DFT results

[rev-vdW-DF2] dissociation of adsorbed CH3C(CH)CC(CH)CH3 into adsorbed CH3C(C)CC(CH)CH3 and H on Ru(10-11) (remark: this method missed its lab check): reaction barrier measured from the adsorbed reactant = 0.63 eV
[RPBE//rev-vdW-DF2] surface reaction CH3C(O)2CC(C)O_ads → CH3C(O)O_ads + CC(C)O_ads over Mo(110): reaction barrier measured from the adsorbed reactant = 0.56 eV